Calculated properties

Q: What does RPBE//rev-vdW-DF2 give for Al4W (Cm)?
A: The formation energy is -0.14 eV per atom.

Task: estimate the scalar-relativistic PBE0 result for an isolated system of one neutral oxygen atom and one neutral osmium atom (collision treated classically, repulsive wall only, lowest state found, as a function of relative translational energy) (remark: not checked against measurements).
Answer: momentum-transfer cross section (at 100 eV) 2.70 Å², momentum-transfer cross section (at 300 eV) 1.73 Å², momentum-transfer cross section (at 1000 eV) 0.932 Å² and momentum-transfer cross section (at 3000 eV) 0.455 Å²

Task: estimate the HSE06-D3(BJ)//r2SCAN+rVV10 with a ωB97M-V cluster correction result for the etch step (*Ge)2(*GeH)SiH + HF(g) → (*Ge)(*GeH)SiHF + *GeH (HF breaking the Si-Ge back bond) on H-terminated Si0.5Ge0.5(100)-(2×1) with one H per dimer atom (site: Si, initial bonds: H 1.49 Å, Ge 2.38 Å, Ge 2.39 Å, Ge 2.45 Å, bond broken: 2.39 Å, cell area: 1.22 nm²) (remark: r2SCAN+rVV10 missed its lab check on barriers; one random arrangement of the alloy).
Answer: activation barrier (from the adsorbed state) 1.75 eV, transition-state energy (relative to the separated reactants) 1.56 eV, reverse barrier 2.04 eV and overall barrier (largest rise from any state to a later one) 1.75 eV

Task: estimate the HSE06 result for C at the O position in m-HfO2 (most favourable atomic arrangement for each defect charge) (remark: not checked against measurements).
Answer: lowest principal value of the elastic dipole (positive if it expands the crystal) (charge -2, Fermi level at the valence band top) 5.5 eV, middle principal value of the elastic dipole (positive if it expands the crystal) (charge -2, Fermi level at the valence band top) 6.8 eV and highest principal value of the elastic dipole (positive if it expands the crystal) (charge -2, Fermi level at the valence band top) 15.6 eV

Task: estimate the r²SCAN result for an O atom (bonded to 3 In and 1 Zn; 3.89 Å from the defect) at interstitial H (charge +1; as a hydroxyl; nearest metals Ga at 2.6 Å, In at 2.6 Å, Ga at 2.7 Å, In at 2.8 Å and In at 3.0 Å) in a-InGaZnO (In:Ga:Zn = 2:3:1) (remark: such values missed their lab check; a learned potential made the glass).
Answer: quadrupole coupling C_Q of ¹⁷O 1.91 MHz and field-gradient asymmetry η 0.35

Q: What does HSE06 give for N at the O position in GaInO4Zn (P2/m) (cation-ordered model, O sublattice site surrounded by 2 Ga + 2 Zn at 2.03 Å on average, spin moment 2 μB at charge +1 and 1 μB at charge 0, higher-energy local minimum at charge +1) (remark: one charge is never the lowest (negative U); from an extrapolated curve; such values missed their lab check)?
A: The relaxation energy (charge +1, from the geometry of charge 0) is 0.66 eV and the Huang Rhys factor (charge +1, from the geometry of charge 0) is 19.

Task: estimate the ωB97X-D3(BJ) result for gaseous Fe(OH)(Me-amd)⁺ (sextet, cation of: (N,N'-dimethylacetamidinato)(hydroxo)iron).
Answer: Hirshfeld charge on the Fe atom 0.67 e, Hirshfeld charge on the hydroxo ligand -0.16 e, Hirshfeld charge on the N,N'-dimethylacetamidinato ligand 0.49 e, Hirshfeld spin population on the Fe atom 3.89, Hirshfeld spin population on the hydroxo ligand 0.29 and Hirshfeld spin population on the N,N'-dimethylacetamidinato ligand 0.82

Task: estimate the scalar-relativistic CCSD(T) result for an isolated system of one neutral aluminum atom and one neutral argon atom (pair energy minus the sum of the isolated-atom energies, lowest state found) (remark: not checked against measurements).
Answer: interaction energy (2.8 Å apart) 0.184 eV, interaction energy (3 Å apart) 0.085 eV and interaction energy (3.25 Å apart) 0.020 eV

Q: What does ωB97M-V//ωB97X-D3(BJ) give for gaseous GaCl3(PMe3) (name: trichloro(trimethylphosphine)gallium)?
A: The Cl 3p share of the orbital emptied by vertical ionization is 49 %, the P 3p share of the orbital emptied by vertical ionization is 31 %, the C 2p share of the orbital emptied by vertical ionization is 6 %, the H 1s share of the orbital emptied by vertical ionization is 5 %, the P 3s share of the orbital emptied by vertical ionization is 5 % and the root-mean-square radius of the orbital emptied by vertical ionization is 2.4 Å.

Task: estimate the PBEsol on r2SCAN+rVV10 geometries result for perovskite SrTiO3 with 1 Zn and 2 Ta both substituting for Ti per 8 formula units (minimum-energy configuration among those sampled, fully optimized, P1 symmetry, a ≤ b ≤ c in pseudocubic notation) (remark: this method missed its lab check; its symmetry isn't settled).
Answer: optical permittivity along a 5.60, optical permittivity along b 5.60 and optical permittivity along c 5.49

Q: What does DD-PBE0 on HSE06 geometries give for interstitial Al in wurtzite AlN (P63mc) (charge 0, spin 1/2, about Cs symmetry, nucleus: Al with 3 N at 1.85 to 2.00 Å and 6 Al at 2.30 to 2.57 Å, part of the defect, 2.3 Å from the atom with the most spin) (remark: the isotropic part lacks core polarization)?
A: The isotropic ²⁷Al hyperfine coupling a is -31.7 MHz and the axial ²⁷Al hyperfine coupling b (A∥ = a + 2b) is 21.6 MHz.

Task: estimate the r2SCAN-D4//ωB97X-D3(BJ) result for the SeOCl + Cl⁻ channel of DEA to gaseous SeOCl2 (remark: not checked against measurements).
Answer: thermochemical threshold energy at 0 K -1.30 eV

Task: estimate the harmonic transition-state theory on RPBE//rev-vdW-DF2 result for the reaction Mo((CH3)3CN)2(N(CH3)2)* → Mo((CH3)3CN)(N(CH3)2)* + (CH3)3CN* on Mo(110) (remark: the saddle has no imaginary mode on a rigid slab).
Answer: log10 of the forward rate constant in s⁻¹ (200 °C) 8.3, log10 of the forward rate constant in s⁻¹ (300 °C) 9.1, log10 of the forward rate constant in s⁻¹ (400 °C) 9.7 and log10 of the backward rate constant in s⁻¹ (300 °C, per site at unit coverages) -3.8

Task: estimate the DLPNO-CCSD(T)/CBS//B3LYP-D4 plus ωB97M-V/SMD solvation result for HF-mediated hydrolytic cleavage of the Si–Cl bond of SiH3-Cl in water (associative pathway, 3 additional explicit waters, etchant concentration 1 mol/L) (remark: this method missed its lab check; no saddle was found, so a constrained structure stands in for it).
Answer: Gibbs energy of the first transition state relative to the separated reactants (Si-O forms, 25 °C) 30.1 kJ/mol

Q: What does PBEsol give for the band of the rock of CH3 bonded to Si (mixed with the wag of SiH2 bonded to C and Si; Si-C stretch of CH3 bonded to Si; the lower in wavenumber of 2 such; one mode per cell) at the reacting site before the step SiH2CH3* → SiH* + CH4(g) (at two bonded surface atoms (Si-SiH2CH3 and Si-H)) on otherwise H-covered Si(110) (1.3 nm² cell) (remark: not checked against measurements)?
A: The infrared intensity (per cell, field normal to the surface) is 10 km/mol.

Task: estimate the LAK on r2SCAN geometries result for an H atom (neighbours Ga at 1.64 Å (which has 3 O), Ga at 1.86 Å (4 O), Zn at 2.18 Å (4 O); nearest O at 2.49 and 2.55 Å) at an O vacancy holding two H (charge +2; as one H on metal and a hydroxyl; the missing O was bonded to 2 Ga and 1 Zn; nearest metals Ga at 1.8 Å, Ga at 1.9 Å, Zn at 2.1 Å, Ga at 2.5 Å and Ga at 3.7 Å) in amorphous In-Ga-Zn oxide (In:Ga:Zn = 2:1:1) (remark: such values missed their lab check, which had only other elements; a learned potential made the glass).
Answer: quadrupole coupling C_Q of ²H 0.086 MHz and field-gradient asymmetry η 0.16

Task: estimate the r²SCAN result for an hcp Ru bicrystal interface, asymmetric 68° grain boundary, plane pair (-2 1 1 3)/(-2 1 1 -8).
Answer: excess volume per area 0.30 Å and shortest Ru-Ru distance 2.30 Å

Q: What does optB88-vdW//rev-vdW-DF2 give for the reaction Zr(CH3)Cp2* → Zr(CH3)(Cp)* + (Cp)* on Si-terminated ZrSi2(021) (axes c < a < b) (remark: this method puts whole depositions too far uphill)?
A: The reaction energy (each species adsorbed separately) is -0.18 eV.

Q: What does scalar-relativistic MP2 give for an isolated system of one neutral bromine atom and one neutral thallium atom (head-on impact, CM-frame energies, lowest electronic state obtained) (remark: not checked against measurements; lacks spin-orbit coupling, which matters here)?
A: The distance of closest approach (at 1 eV) is 1.939 Å, the distance of closest approach (at 3 eV) is 1.865 Å, the distance of closest approach (at 10 eV) is 1.701 Å, the distance of closest approach (at 30 eV) is 1.480 Å and the distance of closest approach (at 100 eV) is 1.201 Å.

Q: What does ωB97X-D3(BJ) give for gaseous Al(iPr)Cl2⁺ (doublet, cation of: dichloro(isopropyl)aluminium)?
A: The zero-point energy is 2.570 eV.

Q: What does ωB97M-V/C-PCM//B3LYP-D4 give for the aqueous cleavage of the Si-O bond of Si(OH)3-OSiH3 (a cluster model of SiO2) by HF (no further explicit waters, etchant at 1 mol/L, an alternative to the lowest path found, associative path) (remark: this method missed its lab check)?
A: The Gibbs energy barrier at 25 °C (largest rise from the reactants or any minimum reached first) is 101.2 kJ/mol.

Task: estimate the r²SCAN result for a vacant O site in rutile O2Sn (P42/mnm) (q = +2) (remark: such values missed their lab check).
Answer: initial-state O 1s binding-energy shift from the perfect crystal (one atom 3.5 Å from the defect's centre, the higher in value of 2 sorts there) 0.58 eV

Q: What does scalar-relativistic CCSD(T) give for an isolated system of one neutral scandium atom and one neutral rhenium atom (pair energy minus the sum of the isolated-atom energies, lowest state found) (remark: not checked against measurements)?
A: The interaction energy (0.4 Å apart) is 4070.7 eV, the interaction energy (0.45 Å apart) is 2846.2 eV, the interaction energy (0.5 Å apart) is 2041.2 eV, the interaction energy (0.6 Å apart) is 1120.8 eV, the interaction energy (0.7 Å apart) is 642.9 eV and the interaction energy (0.8 Å apart) is 372.1 eV.

Q: What does r²SCAN give for S substituting for Al at the Σ3 (111)[1-10] symmetric tilt grain boundary in CsCl-type NiAl (solute coverage of 1.76 nm⁻²)?
A: The shortest S-Ni distance is 2.20 Å, the Bader charge of the S solute is -0.76 e and the expansion normal to the boundary, relative to the clean one is 0.02 Å.

Task: estimate the HISS result for interstitial Cl in amorphous In-Ga-Zn oxide (In:Ga:Zn = 1:4:1) (at a site where it rests at charge -1 as a chloride ion, with Cl bonded to Ga at 2.40 Å, In at 2.63 Å, In at 2.91 Å, Fermi level at the conduction band minimum, against ½Cl2) (remark: a learned potential made the glass; not checked against measurements; one site in one model).
Answer: formation energy (charge -1) -1.37 eV

Task: estimate the ωB97M-V//ωB97X-D3(BJ) result for the gas-phase dissociation TiCp2Cl⁻ → TiCpCl⁻ + Cp (remark: not checked against measurements; a ground state's spin is unsure).
Answer: dissociation energy at 0 K 3.94 eV

Task: estimate the r2SCAN on r2SCAN+rVV10 geometries result for a surface Si atom (bonded to 3 Co, and to C of the adsorbate; 0.2 Å above the adsorbate-free surface's top heavy atom) beside intact adsorbed CF on Si-terminated bare CoSi2(111) surface (outermost trilayer Si-Co-Si) (adsorbate coverage of 0.91 per nm²) (remark: at best metastable, as a reacted form is lower; a bond of the surface opens).
Answer: Bader charge of Si (ground state) 0.82 e and Bader charge of Si (with the core hole, counting its charge) -0.02 e

Q: What does r2SCAN ΔSCF on r2SCAN+rVV10 geometries give for a Zr atom (bonded to 4 Cl, and to O of the surface) of intact adsorbed ZrCl4 on dried amorphous SiO2, with strained, exposed Si and 1.4 free OH per nm² (coverage 0.69 per nm²) (remark: its lab check passed, but had no case like this; one small patch, and a learned potential made the glass; the surface is metastable, as it has a lower form; its calibration, in a metal, may not carry over; at best metastable, as a reacted form is lower; less sure for a transition metal in a compound)?
A: The core-level Zr 3d5/2 binding energy (from the vacuum level of the adsorbate-free surface, calibrated to one measured line) is 188.30 eV.

Q: What does r2SCAN ΔSCF on r2SCAN+rVV10 geometries give for a surface Zr atom (bonded to 6 O, and to Cl of the adsorbate; 1.3 Å below the adsorbate-free surface's top heavy atom; one of 2 alike) beside reacted Cl2 (split into Cl (on O) and Cl (on Zr)) on bare (-111) surface of monoclinic ZrO2 (adsorbate coverage of 0.75 per nm²) (remark: its lab check passed, but had no case like this; its calibration, in a metal, may not carry over; other products may be lower; less sure for a transition metal in a compound)?
A: The core-level Zr 3d5/2 binding energy (from the vacuum level of the adsorbate-free surface, calibrated to one measured line) is 186.81 eV.

Task: estimate the harmonic transition-state theory on rev-vdW-DF2 result for *CH3CCH → *CH3CC + *H over Cu(111) (remark: this method missed its lab check on barriers).
Answer: log10 of the forward rate constant in s⁻¹ (200 °C) -0.5, log10 of the forward rate constant in s⁻¹ (300 °C) 2.2, log10 of the forward rate constant in s⁻¹ (400 °C) 4.1, log10 of the backward rate constant in s⁻¹ (300 °C, per site at unit coverages) 4.6 and log10 of the reaction probability per collision from the gas (300 °C) -3.0

Task: estimate the B3LYP-D4/C-PCM result for the oxidation of the Ge–Si linkage in the SiGe model compound GeHF2–SiH3 with AcOOH in H2O (3 extra explicit H2O, [etchant] = 1 M, multistep oxidation pathway) (remark: this method missed its lab check; ωB97M-V's barriers for Ge and SiGe are far above those from measured etch rates).
Answer: Gibbs energy rise at 25 °C (between the two points that set ωB97M-V's barrier) 74.9 kJ/mol

Q: What does HSE06 ΔSCF on r2SCAN geometries give for an O atom (neighbours In at 2.10 Å (which has 6 O), In at 2.11 Å (5 O), Zn at 2.14 Å (4 O), In at 2.18 Å (4 O); 2.7 Å from the defect) at an O vacancy (charge 0; the missing O was bonded to 3 In and 1 Zn; nearest metals Zn at 1.9 Å, In at 2.0 Å, In at 2.1 Å, In at 2.3 Å and In at 3.7 Å) in a-InGaZnO (In:Ga:Zn = 4:1:1) (remark: not checked against measurements; a learned potential made the glass; it may ionize in a larger cell)?
A: The core-level O 1s binding-energy shift (relative to its element's mean in the defect-free film) is 0.13 eV.